Computed values

compound & space group & case & method & remark & result \\
\hline
gaseous Zn(OH)2 & - & name: dihydroxozinc & ωB97M-V without VV10//ωB97X-D3(BJ) & - & μ 1.84 D \\
amorphous SiO$_{2}$ with 4.1 OH/nm² & - & reaction O-H* + MoO2Cl2 → O-MoO2Cl* + HCl at a full inhibitor layer of (3-aminopropyl)triethoxysilane (bound by APTES + H* → SiC7H18NO2* + C2H6O; 1.4 per nm²), less one molecule per cell,, 1.45 nm² of surface per supercell & r2SCAN+rVV10 & one patch of a glass that a learned potential made; the slab has a lower form & d$_{TS}$(H–Cl), reacting atoms 1.50 Å; d$_{TS}$(Mo–O), reacting atoms 2.07 Å; d$_{TS}$(O–H), reacting atoms 1.27 Å; d$_{TS}$(Mo–Cl), reacting atoms 2.76 Å \\
Si(111) terminated with 1 ML H (one per top Si atom) and carrying an extra 6.9 H/nm² & - & removal of one surface atom as SiH4(g), periodic surface cell, 1.15 nm² in area & RPBE//r2SCAN+rVV10 & not checked against measurements; a rebuilt layer, which a real surface needn't reach; an upper bound & ΔE$_{rem}$ (minimum over sites found, any ligands supplied by the surface) 0.31 eV \\
gas-phase dissociative electron attachment e⁻ + Si(OEt) → Si + OEt⁻ & - & - & ωB97M-V//ωB97X-D3(BJ) & not checked against measurements & reaction threshold energy from thermochemistry at 0 K 2.98 eV \\
amorphous phosphosilicate with a 1:8 phosphorus-to-silicon atom ratio (represented by Si$_{32}$P$_{4}$O$_{74}$) & - & reaction P-O + HF → P-F + H-O of one molecule with one P-O bond, attack on the P of an PO4 unit at one 1.58 Å bond chosen for a low saddle point, leaving O shared by 2 P with a bridging angle of 132° & r2SCAN+rVV10 & this method missed its lab check on reaction energies; the glass is a bond-switching model & ΔG$_{rxn}$ (25 °C, each gas at 1 bar) 0.07 eV; ΔG$_{rxn}$ (400 °C, each gas at 1 bar) 0.67 eV; ΔG$_{rxn}$ (900 °C, each gas at 1 bar) 1.44 eV \\
bixbyite In2O3 & Ia-3 & N on O's site, charge +3, 2 unpaired electrons, N relaxed off the site, no free-carrier scattering, 1e20 defects/cm³ & r2SCAN + T-matrix and Boltzmann transport & this method missed its lab check on dopants that give free carriers; the defect's scattering is probably a little low; leaves out scattering by the defect's spin or reorientation; rough, as an atom is too loosely held to be harmonic & κ$_{lat}$ at 300 K with the defect modeled as a pure force-constant perturbation 8.38 W m-1 K-1 \\
amorphous InGaZnO4 of low density (4.75 g/cm³) & - & O atom (bonded to 1 In, 1 Ga and 1 Zn at 1.85 to 2.04 Å), defect-free, quenched sample 6 & LAK on r2SCAN geometries & such values missed their lab check; a learned potential made the glass & C_Q (e²qQ/h) of ¹⁷O 4.90 MHz \\
(110) face of bare molybdenum & - & ordered monolayer of the phosphonic acid C6H7O3P (R-PO(OH)2 → RPO3* + H2, R = phenyl), 4.09 molecules per square nanometre, with 2 in the computational cell & rev-vdW-DF2 & this kind of calculation missed its lab check; such tilts were far too large & mean polar angle of the tail axes w.r.t. the surface normal 5.5 deg \\
SiCl3N(C(CH3)(NCH3))(CH3) adsorbed on Si-terminated MnP-type RhSi(011) (axes b < a < c) & - & - & optB88-vdW//rev-vdW-DF2 & the same calculation in rev-vdW-DF2 missed its lab check on binding energies; a lower, chelated state may have been missed & ΔG of adsorption at 200 °C and a pressure of 10 Pa, harmonic adsorbate model 0.11 eV; ΔG of adsorption at 300 °C and a pressure of 10 Pa, harmonic adsorbate model 0.42 eV; ΔG of adsorption at 400 °C and a pressure of 10 Pa, harmonic adsorbate model 0.73 eV \\
aqueous equilibrium [Zr(OH)2(H2O)6]²⁺ + Cl⁻ + H⁺ ⇌ [ZrCl(OH)(H2O)6]²⁺ + H2O & - & - & ωB97M-V/C-PCM//B3LYP-D4 with no outer waters and a literature proton hydration energy & not checked against measurements, and ωB97M-V/SMD's mean absolute error on binding constants is 8.1 log units & log K at 25 °C 0.3 \\
bond cleavage in isolated TiCl$_{3}$(NCO)⁻ giving TiCl$_{3}$ + NCO⁻ & - & - & ωB97M-V//ωB97X-D3(BJ) & not checked against measurements & dissociation energy D_0 3.38 eV \\
amorphous indium gallium zinc oxide with an atomic ratio of In:Ga:Zn = 3:1:1 & - & Ga atom (with a share of the trapped electrons; neighbours O at 1.78, 1.92 and 2.02 Å; nearest metal Ga at 2.34 Å; 3.4 Å from the defect) at interstitial H (charge -1; as a hydroxyl; nearest metals Ga at 2.5 Å, In at 2.7 Å, In at 3.0 Å, In at 3.0 Å and In at 3.3 Å) & r²SCAN & such values missed their lab check; a learned potential made the glass; it may ionize in a larger cell; metals trap two of the electrons, and in HSE06 such forms are almost never as stable as charge +1; includes a lasting rearrangement of the glass & ⁷¹Ga quadrupole coupling constant (C_Q) -38.4 MHz; electric field gradient asymmetry parameter 0.50 \\